First-principles data

Q: What does DFT (r2SCAN) give for AgAuZn$_{2}$ (Fm$\bar{3}$m)?
A: The silver 4d occupation number per atom is 9.9, the DOS-weighted average of E − E$_{F}$ over occupied Ag 4d states is -5.42 eV, the gold 5d occupation number per atom is 9.8, the DOS-weighted average of E − E$_{F}$ over occupied Au 5d states is -5.18 eV, the zinc 3d occupation number per atom is 10 and the DOS-weighted average of E − E$_{F}$ over occupied Zn 3d states is -7.89 eV.

Q: What does DFT (r2SCAN) give for BaPdPtO$_{6}$ (P312)?
A: The barium 5p occupation number per atom is 5.9, the occupied Ba 5p band centre relative to the VBM is -10.79 eV, the palladium 4d occupation number per atom is 7.7, the occupied Pd 4d band centre relative to the VBM is -4.10 eV, the platinum 5d occupation number per atom is 7.2 and the occupied Pt 5d band centre relative to the VBM is -4.82 eV.

Q: What does r²SCAN+rVV10 give for TlAcTe$_{2}$ (R$\bar{3}$m)?
A: The thallium 6s occupation number per atom is 1.9, the occupied Tl 6s band centre relative to the VBM is -4.69 eV, the thallium 6p occupation number per atom is 1.0, the actinium 6d occupation number per atom is 1.8, the actinium 5f occupation number per atom is 0.4 and the occupied Ac 5f band centre relative to the VBM is -2.79 eV.

Task: estimate the DFT (r2SCAN) result for CrGa5Hf (P4/mmm).
Answer: hafnium 5d occupation number per atom 3.3, DOS-weighted average of E − E$_{F}$ over occupied Hf 5d states -3.11 eV, chromium 3d occupation number per atom 5.3, DOS-weighted average of E − E$_{F}$ over occupied Cr 3d states -2.09 eV, gallium 4s occupation number per atom 1.0 and DOS-weighted average of E − E$_{F}$ over occupied Ga 4s states -6.82 eV

Q: What does DFT (r2SCAN) give for SrBi$_{6}$O$_{4}$(PO$_{4}$)$_{4}$ (P$\bar{1}$)?
A: The bismuth 6s occupation number per atom is 1.8, the occupied Bi 6s band centre relative to the VBM is -7.79 eV, the bismuth 6p occupation number per atom is 1.3, the occupied Bi 6p band centre relative to the VBM is -3.62 eV, the phosphorus 3p occupation number per atom is 1.0 and the occupied P 3p band centre relative to the VBM is -4.96 eV.

Task: estimate the DFT (r2SCAN) result for ordered Ba$_{0.5}$Sr$_{1.5}$Sn (Pmc2$_{1}$).
Answer: barium 5p occupation number per atom 6.0, occupied Ba 5p band centre relative to the VBM -14.02 eV, tin 5s occupation number per atom 1.7, occupied Sn 5s band centre relative to the VBM -6.32 eV, tin 5p occupation number per atom 4.5 and occupied Sn 5p band centre relative to the VBM -0.88 eV

Q: What does DFT (r2SCAN) give for SrZnGa (Imm2)?
A: The zinc 3d occupation number per atom is 10, the DOS-weighted average of E − E$_{F}$ over occupied Zn 3d states is -7.38 eV, the gallium 4s occupation number per atom is 1.5, the DOS-weighted average of E − E$_{F}$ over occupied Ga 4s states is -6.09 eV, the gallium 4p occupation number per atom is 3.2 and the DOS-weighted average of E − E$_{F}$ over occupied Ga 4p states is -1.89 eV.

Task: estimate the r²SCAN+rVV10 result for Ba$_{4}$AsS$_{2}$Br (P2/m).
Answer: barium 5p occupation number per atom 6.0, occupied Ba 5p band centre relative to the VBM -13.45 eV, arsenic 4s occupation number per atom 1.8, occupied As 4s band centre relative to the VBM -8.63 eV, arsenic 4p occupation number per atom 5.0 and occupied As 4p band centre relative to the VBM -0.66 eV

Q: What does DFT (r2SCAN) give for La3Ag3Ga2 (Cmcm)?
A: The lanthanum 5d occupation number per atom is 2.1, the DOS-weighted average of E − E$_{F}$ over occupied La 5d states is -1.81 eV, the lanthanum 4f occupation number per atom is 0.1, the DOS-weighted average of E − E$_{F}$ over occupied La 4f states is -1.40 eV, the silver 4d occupation number per atom is 9.7 and the DOS-weighted average of E − E$_{F}$ over occupied Ag 4d states is -5.12 eV.

Task: estimate the DFT (r2SCAN) result for Sc$_{4}$RhPd$_{2}$Zn (R$\bar{3}$m).
Answer: scandium 3d occupation number per atom 1.8, DOS-weighted average of E − E$_{F}$ over occupied Sc 3d states -2.26 eV, rhodium 4d occupation number per atom 8.4, DOS-weighted average of E − E$_{F}$ over occupied Rh 4d states -2.76 eV, palladium 4d occupation number per atom 9.3 and DOS-weighted average of E − E$_{F}$ over occupied Pd 4d states -3.73 eV

Task: estimate the DFT (r2SCAN) result for Mg$_{2}$NiPdAs$_{2}$ (Ibam).
Answer: nickel 3d occupation number per atom 9.0, DOS-weighted average of E − E$_{F}$ over occupied Ni 3d states -1.88 eV, palladium 4d occupation number per atom 9.4, DOS-weighted average of E − E$_{F}$ over occupied Pd 4d states -3.46 eV, arsenic 4s occupation number per atom 1.7 and DOS-weighted average of E − E$_{F}$ over occupied As 4s states -11.70 eV

Q: What does DFT (r2SCAN) give for Y$_{3}$MgPd$_{4}$ (P4/mmm)?
A: The yttrium 4d occupation number per atom is 2.0, the DOS-weighted average of E − E$_{F}$ over occupied Y 4d states is -2.55 eV, the palladium 4d occupation number per atom is 9.4 and the DOS-weighted average of E − E$_{F}$ over occupied Pd 4d states is -3.36 eV.